Calculated properties

* SrP(10-10) (P-62m)/InVO4(001) (Cmcm): r2SCAN+rVV10 with HSE06 band edges valence band discontinuity ΔEv (positive if higher in SrP) 3.71 eV, conduction band discontinuity ΔEc (positive if higher in SrP) 0.20 eV
* CuCl(110) (F-43m)/CuAlS2(110) (I-42d): r2SCAN+rVV10 with HSE06 band edges (remark: this method missed its lab check) valence band discontinuity ΔEv (positive if higher in CuCl) 0.01 eV, conduction band discontinuity ΔEc (positive if higher in CuCl) -0.76 eV